Fluorine substituting for oxygen neighboring indium substituting for hafnium in monoclinic HfO2 (charge +1, spin 1/2, on the O site with 3 Hf at a mean 2.08 Å, about C1 symmetry, nucleus: O with 2 Hf at 2.14 to 2.26 Å and 1 In at 2.20 Å, with the most spin) was studied in r2SCAN on HSE06 geometries (remark: in a test radical the isotropic part was over 25% off the all-electron value), where its isotropic hyperfine interaction with the oxygen-17 nucleus equals -83.1 MHz and its anisotropic ¹⁷O hyperfine coupling constant b (A∥ = a + 2b) equals -104 MHz.
C on Al's site next to Ca on Al's site in alpha-Al2O3 (space group R-3c) (charge +1, spin 1/2, about C1 symmetry, nucleus: O with 2 Al at 1.80 to 1.83 Å and 1 Ca at 2.08 Å, with the most spin) was studied in HSE06 (remark: a lower, rearranged state exists), where its isotropic hyperfine interaction with the oxygen-17 nucleus equals -78.1 MHz, its anisotropic ¹⁷O hyperfine coupling constant b (A∥ = a + 2b) equals -106 MHz, its nuclear quadrupole coupling constant of ¹⁷O equals -12.1 MHz, its η_EFG equals 0.26, its atomic spin population (Voronoi partitioning) equals 0.665 electrons and its integrated s spin density inside the atomic PAW sphere equals 0.014 electrons.